Calculated properties

When MgTe (P63mc) is measured, the band gap is 3.49 eV (β, wurtzite, direct). We ran PBE0 on wurtzite MgTe and found that its calculated E_gap is 4.0 eV.
Experimentally, CsDyZnTe3 (Cmcm) has a band gap of 2.12 eV (orthorhombic, approximate). When orthorhombic CsDyZnTe3 (space group Cmcm) (geometry: r2SCAN-rVV10) is calculated with r2SCANh (remark: 4f levels left out), the calculated E_gap is 2.2 eV.
As measured, LaSb (Fm-3m) has a band gap of 0 eV (NaCl type, a metal, no gap). When rock-salt LaSb (geometry: r2SCAN-rVV10) is calculated with HSE06 with spin-orbit coupling, the calculated E_gap is 0.0 eV.
When rhombohedral Cr2(SO4)3 (space group R-3) is calculated with B3LYP, the calculated E_gap is 4.8 eV.